Calculations on BiAsO4 (space group I41/a) with r²SCAN+rVV10 yield a theoretical band gap of 3.55 eV.